| Formula | System | Method | Remark | Vacuum-aligned HOMO level of the starting slab [eV] | Lowest unoccupied level of the slab relative to the vacuum level before reaction [eV] |
|---|---|---|---|---|---|
| (100) surface of Si$_{0.5}$Ge$_{0.5}$ in the 2×1 reconstruction with one Cl at each end of every dimer | etch step (*Si)SiCl3 → *SiCl + SiCl2(g) (SiCl2 leaving; once the site has reacted with 2 Cl2), at the Si initially bonded to Cl at 2.05, 2.05 and 2.06 Å and to Si at 2.46 Å, breaking its 2.06 Å and 2.46 Å bonds, 1.22 nm² cell | r2SCAN+rVV10 | includes the strain of a crowded layer; its k-points omit Γ, so the gap may be too wide; one random arrangement of the alloy | -6.35 | -4.72 |